Compound & measured & Theory & Remark & Result \\
\hline
interface between Re(0001) and MgWO$_{4}$(010) & - & r2SCAN+rVV10 with HSE06 band edges & - & n-type SBH 0.71 eV \\
Nb(110) on cubic ZrO$_{2}$(111) & - & r2SCAN+rVV10 with HSE06 band edges & this method failed a lab check: a barrier's change between two metals on one substrate & n-type SBH 1.20 eV; p-type SBH 3.79 eV \\
interface between Pt(001) and baddeleyite-type HfO$_{2}$(111) & Pt on HfO2: Schottky barrier for electrons 3.3 eV (film, from band gap minus valence band offset, XPS) & r2SCAN+rVV10 with HSE06 band edges & - & n-type SBH 2.59 eV \\
PrH$_{2}$(110) on Zr$_{3}$GeO$_{8}$(101) & - & r2SCAN+rVV10 with HSE06 band edges & this method failed a lab check: a barrier's change between two metals on one substrate; 4f levels left out & n-type SBH 0.97 eV; p-type SBH 4.75 eV \\
TaB/α-Ga$_{2}$O$_{3}$(11$\bar{2}$0) & - & r2SCAN with HSE06 band edges & this method failed its lab check & n-type SBH 0.15 eV; p-type SBH 4.47 eV \\
MgRh/6H-SiC(000$\bar{1}$) & - & r2SCAN with HSE06 band edges & this method failed its lab check & n-type SBH 1.78 eV; p-type SBH 1.13 eV \\
Ti$_{2}$O(01$\bar{1}$1) on SrMg$_{2}$N$_{2}$(10$\bar{1}$1) & - & r2SCAN+rVV10 with HSE06 band edges & this method failed a lab check: a barrier's change between two metals on one substrate & n-type SBH 1.45 eV; p-type SBH 1.50 eV \\
P-62m TaN(10-11) on Pbca HfO2(010) & - & r2SCAN+rVV10 with HSE06 band edges & this method failed a lab check: a barrier's change between two metals on one substrate & n-type SBH 0.98 eV; p-type SBH 5.03 eV \\
Co$_{2}$FeSi(111) on hexagonal BN(0001) & - & r2SCAN+rVV10 with HSE06 band edges & this method failed a lab check: a barrier's change between two metals on one substrate & n-type SBH 3.33 eV; p-type SBH 2.18 eV \\
Cu$_{3}$Au(110) on K$_{3}$AuO(110) & - & r2SCAN+rVV10 with HSE06 band edges & this method failed a lab check: a barrier's change between two metals on one substrate & n-type SBH 0.50 eV; p-type SBH 0.91 eV \\
La3Sn7 on GaSb(001) & - & r2SCAN with HSE06 band edges & this method failed its lab check & n-type SBH 0.08 eV; p-type SBH 0.46 eV \\
amorphous Ga0.9Lu0.1O1.5 on 4H-SiC & - & r2SCAN with hybrid band edges & a learned potential made the glass; this method failed a lab check: barrier for electrons & conduction-edge offset (Ga$_{0.9}$Lu$_{0.1}$O$_{1.5}$ minus 4H-SiC) -0.887 eV \\